{"formula": "H-terminated Si(110) (one H per surface Si atom)", "case": "etch step (*Si)(*SiH)SiF2 + HF(g) → (*Si)SiF3 + *SiH2 (HF breaking the Si-Si chain bond; once the site has reacted with 1 HF), periodic slab with a lateral area of 1.25 nm²", "xc": "rev-vdW-DF2//r2SCAN+rVV10", "remark": "not checked against measurements", "ΔE_ads prior to reaction (< 0 when bound) [eV]": -0.25, "ΔE (separated reactants → product) [eV]": -0.58, "reaction energy ΔE at the best site identified (product minus isolated reactants) [eV]": -0.71}
{"formula": "α-cristobalite SiO2(101) with 4.9 NH2 per nm²", "case": "reaction N-H* + SiMe3(NMe2) → N-SiMe3* + HNMe2 (first ligand exchange), 1.63 nm² cell", "xc": "rev-vdW-DF2//r2SCAN+rVV10", "remark": "not checked against measurements; the surface is metastable, as it has a lower form", "adsorption energy of the reactant before it reacts (negative values mean binding) [eV]": -0.58, "net reaction energy including product desorption, from separated reactants to separated products [eV]": -0.39, "energy of reaction from isolated reactants to adsorbed products, before any product desorbs [eV]": -0.74, "energy needed to release the adsorbed product into the gas phase [eV]": 0.35}